According to HSE, the Mg_Al–Y_Al complex in aluminum nitride (net charge 0, electron spin 1/2, roughly Cs local symmetry) has a net spin on all the Al atoms of 0.00 electrons, a net spin on all the Mg atoms of 0.00 electrons, a net spin on all the N atoms of 0.95 electrons and a net spin on all the Y atoms of 0.05 electrons.

According to r²SCAN on r²SCAN+rVV10 geometries, an N atom (bonded to 2 C and Hf) of intact adsorbed Hf(NMe2)4 on bare cubic TaN(100), distorted (coverage 0.65 per nm²) (remark: the thin slab distorts; the surface is metastable, as it has a lower form; the hole is probably overscreened in this small cell; a charge-transfer final state, so the main line may lie higher) has a Bader charge of N (with the core hole, counting its charge) of -1.20 e and an adsorbate's gain of Bader electrons with the core hole (which overstates the charge transfer) of 0.66.

According to r²SCAN with half a core hole, a hydroxyl's O at interstitial H (charge +1) in amorphous InGaZnO_x (In/Ga/Zn molar ratio 2/1/1) (remark: such values missed their lab check; a learned potential made the glass; some sites aren't minima in HSE06; some sites include a lasting rearrangement of the glass) has an onset of the O K-edge absorption (where the cross-section reaches 0.25 Mb, with 1 eV broadening, calibrated to ZnO's measured peak, mean over 33 sites) of 533.58 eV, an onset of the O K-edge absorption (where the cross-section reaches 0.25 Mb, with 1 eV broadening, calibrated to ZnO's measured peak, lowest of 33 sites) of 532.63 eV, an onset of the O K-edge absorption (where the cross-section reaches 0.25 Mb, with 1 eV broadening, calibrated to ZnO's measured peak, highest of 33 sites) of 535.06 eV, a scatter (1σ) of the onset of the O K-edge absorption (over 33 sites) of 0.57 eV, an onset of the O K-edge absorption (where the cross-section reaches 0.25 Mb, with 1 eV broadening, calibrated to ZnO's measured peak, mean over the 7 sites where it's bonded to 2 In and 1 Zn) of 533.14 eV and an onset of the O K-edge absorption (where the cross-section reaches 0.25 Mb, with 1 eV broadening, calibrated to ZnO's measured peak, mean over the 8 sites where it's bonded to 3 In) of 533.33 eV.

According to ωB97M-V/C-PCM//B3LYP-D4, the breaking of the Si-C bond by H2O attack on Si(OH)₃-CH₃ (a molecular model of low-k organosilicate) in aqueous media (alternative direct route with no adduct rather than the lowest route found, in neat water with 6 additional explicit waters) (remark: this method missed its lab check) has a Gibbs energy barrier at 25 °C (largest rise from the reactants or any minimum reached first) of 217.3 kJ/mol.

According to HSE06 on r²SCAN geometries (VASP), the selenium vacancy at the (0001) I2 stacking fault in cadmium selenide (space group P6₃mc) (q = 0, with respect to the same defect in the bulk) (remark: not checked against measurements) has a site energy (0.4 Å from the fault's middle towards the anion face, in cubic stacking) of 0.028 eV, a site energy (3.1 Å from the fault's middle towards the cation face, in cubic stacking) of 0.031 eV and a site energy (4.0 Å from the fault's middle towards the anion face, in hexagonal stacking) of -0.001 eV.

At the r²SCAN level, a Zn atom (bonded to 4 O and 1 H; to 4 O without the defect; 1.96 Å from the defect) at interstitial H (charge -1; as H on metal; nearest metals Zn at 1.6 Å, Zn at 2.0 Å, Zn at 2.7 Å, Zn at 2.9 Å and Zn at 3.0 Å) in a-GaZnO (Ga:Zn = 1:2) (remark: not checked against measurements; a learned potential made the glass; usually not the lowest form at this charge; includes a lasting rearrangement of the glass; without the cell's charged background, about 0.2 eV higher per unit of positive charge; with the core hole its sign may differ) shows an initial-state Zn 1s binding-energy shift (relative to its element's mean in the defect-free film) of 0.40 eV and an initial-state Zn 1s binding-energy shift (relative to the same atom without the defect) of 0.11 eV.

According to r²SCAN molecular dynamics, one impact of a neutral 25 eV Ne atom on Mo(110) without adsorbates (incidence: normal, aim offset: 0.1 Å from the highest Mo, impact parameters: 0.10 Å (Mo, top) and 1.47 Å (Mo, 2.1 Å below top), slab: 0 K) (remark: one trajectory, not a mean) has a kinetic energy of the reflected Ne of 12.19 eV, a share of its energy that the reflected Ne keeps of 48.8 %, an exit angle of the reflected Ne (from the normal) of 10 degrees and a scattering angle of the reflected Ne (from its incident direction) of 170 degrees.

At the PBEsol on HSE06 geometries level, Hf on La's site next to a vacancy of La in hexagonal La2O3 (space group P-3m1) (charge -3, spin 1/2, about C1 symmetry, nucleus: La with 7 O at 2.32 to 2.76 Å, 6.77 Å from the atom with the most spin) (remark: not fully relaxed; probably depends on the cell's size; the isotropic part lacks core polarization) shows an isotropic ¹³⁹La hyperfine coupling a of 22.2 MHz and an axial ¹³⁹La hyperfine coupling b (A∥ = a + 2b) of -0.41 MHz.

At the r²SCAN+rVV10 level, the band of the symmetric Ru-C stretch of CH bonded to two C and Ru (one mode per cell) at the reacting site after the step RuCp2 → Ru(C5H5)* + C5H5* on uncovered (111) face of iridium (slab model with a cell area of 1.0 nm²) (remark: the product may have lower forms) shows a mean length of the stretching bonds of 2.235 Å and a Cartesian force constant between the bond's two atoms (along the bond) of 4.1 eV/Å².

At the r²SCAN level, polar orthorhombic (Pca21) HfO2 with Tm on 6.25% of the cation sites and compensating vacancies on 1.56% of the O sites (stress-free, one quasi-random Hf30Tm2O63 cell, uniform polarization reversal with the polar and spacer layers swapping roles) (remark: the same calculation in r2SCAN+rVV10 missed its lab check; another path to the same state is lower; real films switch at far lower fields) shows an intrinsic coercive field from the path's steepest slope (forward) of 14.1 MV/cm and an intrinsic coercive field from the path's steepest slope (backward) of 12.2 MV/cm.

According to rev-vdW-DF2, the band of the bend of OH bonded to two Hf (the lower in wavenumber of 2 such; 2 modes per cell) at the reacting site before the step O-H* + Si2Cl6 → O-Si(SiCl3)Cl2* + HCl (SiCl3 = trichlorosilyl) on hydroxylated (1̄11) face of monoclinic-phase HfO₂ with singly coordinated OH at 2.3 nm⁻² and bridging OH at 2.3 nm⁻² (slab model with a cell area of 1.3 nm²) (remark: such values missed their lab check in r2SCAN+rVV10) has a harmonic wavenumber (intensity-weighted mean) of 939 cm-1.

According to PBEsol ΔSCF on r²SCAN+rVV10 geometries, an O atom (in C4H13AlNO; bonded to H and Al; accepting an H bond from O) of the adsorbed product of the step O-AlH2(NEtMe2)* + H2O → O-AlH(OH)(NEtMe2)* + H2 (earlier: AlH3(NEtMe2) binds at O-H and loses H as H2) on α-Al₂O₃ (0001) (hydroxylated, bridging OH: 15.3 nm⁻²) (surface coverage 0.73 nm⁻²) (remark: not checked against measurements; the product may have lower forms) has a core-level O 1s binding-energy shift (relative to O bonded to 2 H in gaseous H2O) of -4.97 eV.